At the HSE06 level, the (110) surface of Zr4N (Cmce, orthorhombic) (5.6 Å thick film) shows a work function φ of 3.3 eV. According to PBEsol, the (100) surface of Fr2TaOCl5 (I4mm, tetragonal) (3.5 Å thick film) has an E_vac − E_CBM of 3.6 eV.